Computed values

Q: What does HSE06 hybrid DFT give for Ba₃Sr₂Pd(010) in Immm (thickness t = 9.3 Å) (remark: doubtful: it includes the strain energy of another functional's geometry)?
A: The surface energy is 0.32 J/m2.

Q: What does SevenNet-l3i5 (machine-learned potential) give for Y₄CoPd(001) in C2/c (thickness t = 10.2 Å)?
A: The surface energy is 0.69 J/m2.

Q: What does r2SCAN+SOC give for ordered Ta₀.₅Nb₀.₅Mo(010) in Cmm2 (thickness t = 6.9 Å) (remark: doubtful: it includes the strain energy of another functional's geometry)?
A: The surface energy is 2.78 J/m2.

Task: estimate the EAM (force field) result for CoNiCu₂(11-20) in P3m1 (thickness t = 6.2 Å).
Answer: surface energy 1.92 J/m2

Q: What does SevenNet-l3i5 (machine-learned potential) give for CoNiSi₄(100) in Pmmn (thickness t = 7.5 Å)?
A: The surface energy is 1.38 J/m2.

Task: estimate the PET-OMat-S (machine-learned potential) result for Fe₂ZnAl(100) in I-4m2 (thickness t = 3.6 Å).
Answer: surface energy 1.61 J/m2

Q: What does vdW-DF3-opt2 give for the (001) surface of GeTe in P4/m (9.9 Å film)?
A: The surface energy is 0.48 J/m2.

Task: estimate the DFT-LDA result for SrCa₂Zn₂Ga₂(11-20) in R-3m (thickness t = 11.2 Å) (remark: doubtful: it includes the strain energy of another functional's geometry).
Answer: surface energy 1.14 J/m2

Q: What does r2SCAN meta-GGA give for RuCo₂Ag(11-20) in P3m1 (thickness t = 5.3 Å)?
A: The surface energy is 1.85 J/m2.

Task: estimate the GGA-PBEsol result for Hf₂Zr₃N₄(10-11) in P-3m1 (thickness t = 8.2 Å).
Answer: surface energy 2.30 J/m2

Q: What does EAM (force field) give for TaCo₃(100) in I4/mmm (thickness t = 5.4 Å)?
A: The surface energy is 2.21 J/m2.

Task: estimate the MACE-MPA-0 (machine-learned potential) result for ordered Sc₀.₂In₀.₈N(100) in I4/m (thickness t = 3.6 Å).
Answer: surface energy 1.07 J/m2

Q: What does GGA-PBEsol give for Pt₂B(10-11) in P6₃/mmc (thickness t = 9.8 Å)?
A: The surface energy is 1.39 J/m2.

Task: estimate the rev-vdW-DF2 result for BaSn₅Te₆(010) in C2/m (thickness t = 13.6 Å) (remark: doubtful: it includes the strain energy of another functional's geometry).
Answer: surface energy 0.42 J/m2

Q: What does DFT-LDA give for the (110) surface of Ni2AgSi in P4/mmm (9.7 Å film) (remark: doubtful: it includes the strain energy of another functional's geometry)?
A: The surface energy is 1.73 J/m2.

Task: estimate the WC result for FeZn₂(001) in I4₁/amd (thickness t = 21.8 Å) (remark: doubtful: it includes the strain energy of another functional's geometry).
Answer: surface energy 2.43 J/m2